Computed values

At the DFT-LDA level, HfZrB<sub>4</sub> in P6/mmm (-3% (10-10) biaxial strain) shows an electronic density of states near the Fermi level (within about 0.2 eV) of 0.096 states/eV per atom, a strain energy E<sub>s</sub> of 38.28 meV atom⁻¹ and an average of the two in-plane principal stresses (tension taken as positive) of -22.22 GPa.
At the DFT-LDA level, Mn<sub>2</sub>C in I4/mcm (same cell size and shape as Mn<sub>2</sub>B) shows an electronic density of states near the Fermi level (within about 0.2 eV) of 1.271 states/eV per atom, a spin polarization around the Fermi energy of 23.59 % and a highest spin magnetic moment among all atomic sites of 0.429 μB.
At the DFT (PBEsol) level, Nb3MoRu2 in P4/mmm (-1.5% uniaxial strain along [001]) (remark: doubtful: the k-mesh, or the interpolation on it, may be too coarse) shows an electronic density of states near the Fermi level (within about 0.2 eV) of 0.788 states/eV per atom.
According to r2SCAN meta-GGA, Ir<sub>3</sub>Ni<sub>3</sub>Cu in Cm has an electronic density of states near the Fermi level (within about 0.2 eV) of 1.304 states/eV per atom.
At the AM05 level, Nb<sub>3</sub>B<sub>2</sub> in P4/mbm (+3% uniaxial deformation along [110]) shows an electronic density of states near the Fermi level (within about 0.2 eV) of 0.274 states/eV per atom.
At the r2SCAN meta-GGA level, Ta<sub>2</sub>V<sub>3</sub>W in R-3m (+2% (11-20) biaxial strain) (remark: doubtful: the average over energy may be far from the value at the Fermi level itself, and can even change the other way) shows an electronic density of states near the Fermi level (within about 0.2 eV) of 0.493 states/eV per atom.
At the vdW-DF-cx level, Y2CoWO6 in R-3, no. 148 shows an electronic density of states near the Fermi level (within about 0.2 eV) of 0.600 states/eV per atom, a spin polarization around the Fermi energy of -14.85 % and a highest spin magnetic moment among all atomic sites of 1.951 μB.
According to r2SCAN meta-GGA, La<sub>2</sub>Zn<sub>3</sub>Hg<sub>5</sub> in C2 has an electronic density of states near the Fermi level (within about 0.2 eV) of 0.462 states/eV per atom.
At the DFT (PBEsol) level, In2CoAu3Sn3 in P3m1 (on the lattice of In2AgAu3Sn3) shows an electronic density of states near the Fermi level (within about 0.2 eV) of 0.805 states/eV per atom and a highest spin magnetic moment among all atomic sites of 1.736 μB.
At the SCAN+rVV10 level, Sc5IrIn4 in P4/mmm (-1% biaxial strain in the (001) plane) shows an electronic density of states near the Fermi level (within about 0.2 eV) of 0.816 states/eV per atom.
According to BEEF-vdW, HfTa<sub>2</sub>NbC<sub>3</sub> in R3m has an electronic density of states near the Fermi level (within about 0.2 eV) of 0.665 states/eV per atom.
At the r2SCAN meta-GGA level, PtCu6Al in P-6m2 (remark: doubtful) shows an electronic density of states near the Fermi level (within about 0.2 eV) of 0.329 states/eV per atom.
At the HSE06 hybrid DFT level, AlB<sub>4</sub>NSb<sub>4</sub> in R3m (external pressure of 5 GPa) shows an electronic density of states near the Fermi level (within about 0.2 eV) of 0.139 states/eV per atom.
According to optB88-vdW, Sr<sub>2</sub>IrPt<sub>3</sub>In<sub>4</sub> in P-4m2 (external pressure of 6 GPa) (remark: doubtful) has an electronic density of states near the Fermi level (within about 0.2 eV) of 0.492 states/eV per atom.
At the MS-PBEl level, TiSTe in P3m1 shows an electronic density of states near the Fermi level (within about 0.2 eV) of 0.373 states/eV per atom.
At the DFT (PBEsol) level, Mo<sub>5</sub>Ni<sub>4</sub> in I4/mmm (-1% uniaxial deformation along [110]) shows an electronic density of states near the Fermi level (within about 0.2 eV) of 0.875 states/eV per atom, a strain energy E<sub>s</sub> of 0.608 meV atom⁻¹ and a σ (uniaxial, tension positive) of -1.562 GPa.